{"compound": "Ba3GaN3", "system": "(0001)-oriented film, ca. 8 Å thick, in the ordered crystal's own setting, outermost Ga sites occupied by Sc", "method": "GGA-PBEsol", "ionization potential (IP) [eV]": 2.4}
{"compound": "orthorhombic ZrWSi", "space_group": "Ima2, No. 46", "method": "WC", "mean density of states in a window of roughly ±0.2 eV centred on E_F [states/eV per atom]": 0.546}
{"compound": "(010)-oriented orthorhombic CoNiCu surface", "space_group": "Imm2, No. 44", "system": "3.6 Å thick film", "method": "r²SCAN", "mean density of states in a window of roughly ±0.2 eV centred on E_F [states/eV per atom]": 0.659, "spin polarization near E_F [%]": -56.90, "largest single-site spin moment (m_max) [μ_B]": 2.043}
{"compound": "I-gold(I) bromide", "space_group": "I41/amd, No. 141", "system": "Cd-on-Au substitution, 6.25% Cd doping", "method": "PBE+D3(BJ)", "length of lattice vector c [Å]": 9.110, "mean dopant–neighbour distance over the 2 closest atoms [Å]": 2.857, "relative variation of the volume per atom [%]": 0.350}
{"compound": "tetragonal HfZr2TiO8", "space_group": "I-4, No. 82", "system": "neutral Zr vacancy (4-fold site), periodic cell with 24 atoms", "method": "GGA-PBEsol", "remark": "doubtful: the moment doesn't fit the electron count, so bands are partly filled on this k-mesh", "net spin magnetic moment per cell [μ_B]": 0.578, "largest single-site spin moment (m_max) [μ_B]": 0.133}
{"compound": "AuCu3Sn4", "space_group": "P-3m1", "system": "(10-10) surface, 3.7 Å film", "method": "GGA-PBE", "mean density of states in a window of roughly ±0.2 eV centred on E_F [states/eV per atom]": 0.527}
{"compound": "2H-TaS2", "space_group": "P63/mmc", "system": "sheet, 1 layer", "method": "r2SCAN+D3(BJ)-ATM", "mean density of states in a window of roughly ±0.2 eV centred on E_F [states/eV per atom]": 0.724}
{"compound": "tetragonal Ba2ScNbO6", "space_group": "P4/mmm, No. 123", "method": "LDA", "a [Å]": 4.051, "length of lattice vector c [Å]": 8.162, "calculated density [g cm⁻³]": 6.303, "average nearest-neighbor distance [Å]": 2.141, "average distance between Nb and its 6 nearest neighbours [Å]": 1.989}